Simulation summary

Na$_2$SbNO$_6$ [R32]
functional: PBEsol
remark: doubtful
mean electron effective mass: 0.80 electron masses

InGe$_2$SbTe$_5$ [P3m1]
functional: HSE06
theoretical band gap: 0.32 eV